Computed values

compound	symmetry	system	method	remark	result
thermal ALD of TiSi2 on Si/Ti-terminated C54-TiSi2(131) (axes a < b < c) from TiCpCl3, then SiH3CH3	-	doses: 10 Pa for 2 s then 100 Pa for 10 s, with 5 s purges	a mean-field microkinetic model on optB88-vdW//rev-vdW-DF2 (worse than guessing on published processes)	this model missed its lab check; the model has no sink for the precursor's carbon, so any that stays limits growth; saturation is unsure, as dense layers rebuild the surface; no growth of TiSi2, with solid C favoured; that may be false, as this functional puts deposition too far uphill	net Si growth per cycle (400 °C) 0.00 atoms/nm²; net Ti growth per cycle (400 °C) 0.00 atoms/nm²
gas-phase protolytic ligand exchange between RhCl₃ and CH₃C(O)OH forming Rh(CH₃C(O)O)Cl₂ and HCl	-	-	PW6B95-D3(BJ)//ωB97X-D3(BJ)	the same calculation in ωB97M-V missed its lab check on transition metals' reaction enthalpies; a ground state's spin is unsure	reaction enthalpy at 298 K -29.3 kJ/mol
WN	#221	Rh interstitial migration	r2SCAN	-	Bader charge of Rh (at the transition state) -0.26 e; magnetic moment of Rh (at the transition state) 0 μB; relaxation volume (at the transition state) 18.5 Å³; shortest Rh-N distance (at the transition state) 2.07 Å; shortest Rh-W distance (at the transition state) 2.40 Å
amorphous Ga$_2$O$_3$ (a-Ga$_2$O$_3$)	-	Ga atom (bonded to 4 O; 2.40 Å from the defect) at interstitial H (charge -1; as a hydroxyl; nearest metals Ga at 2.4 Å, Ga at 2.4 Å, Ga at 2.9 Å, Ga at 3.3 Å and Ga at 3.4 Å)	LAK on r2SCAN geometries	such values missed their lab check; a learned potential made the glass; metals trap two of the electrons; includes a lasting rearrangement of the glass	quadrupole coupling C_Q of ⁷¹Ga 21.2 MHz
amorphous HfO$_2$ surface at a coverage of 6.7 OH per nm²	-	surface Hf atom (bonded to 6 O, and to N of the adsorbate; 3.0 Å below the adsorbate-free surface's top heavy atom) beside the adsorbed product of the step O-H* + ZrCp(NMe2)3 → O-Zr(C5H5)(NMe2)2* + HNMe2, adsorbed at an areal density of 0.84/nm²	PBEsol ΔSCF on r2SCAN+rVV10 geometries	its lab check passed, but had no case like this; one small patch, and a learned potential made the glass; its calibration, in a metal, may not carry over; the product may have lower forms; less sure for a transition metal in a compound	core-level Hf 4f7/2 binding energy (from the vacuum level of the adsorbate-free surface, calibrated to one measured line) 20.53 eV
Si$_3$H$_8$ on Si-terminated TaSi$_2$(10-12) with 7.9 Br atoms per nm² preadsorbed	-	surface cell area 1.53 nm²	optB88-vdW//rev-vdW-DF2	the same calculation in rev-vdW-DF2 missed its lab check on clean surfaces; the surface itself rearranges; an adsorbed state may be short-lived; it may split as it lands; the layer has a lower arrangement that the search missed; may include a further rebuilding of the surface	adsorption energy (negative if bound) -0.56 eV
α-cristobalite SiO2(101) with 4.9 single silanols per nm²	-	reaction O-SiH3* + MeNH2 → O-SiH2(NHMe)* + H2 (co-reactant's ligand exchange; following O-H* + SiH3(NiPr2) → O-SiH3* + HNiPr2; the grafted Si is bonded to one O of the surface), 1.63 nm² cell	transition-state theory on r2SCAN+rVV10	this method missed its lab check on barriers; a higher saddle may lie on the way	log10 of the rate constant of crossing the barrier in s⁻¹ (from the adsorbed state, 400 °C) 1.4
MoF$_4$–F bond-breaking step MoF$_5$* → MoF$_4$* + F* on Si-terminated t-MoSi$_2$(112) with 6.5 CH$_3$ nm⁻² preadsorbed	-	surface cell area 1.24 nm²	harmonic transition-state theory on optB88-vdW//rev-vdW-DF2	the same calculation in rev-vdW-DF2 missed its lab check on clean surfaces' barriers; the layer has a lower arrangement that the search missed; the saddle has no imaginary mode on a rigid slab; the surface itself rearranges; the layer rearranges into a higher form than its reference, and a lower one may exist; may include a further rebuilding of the surface; may be too fast, as any rise to the separated fragments isn't counted	log10 of the reaction probability per collision from the gas (300 °C, if the layer doesn't block it) -0.3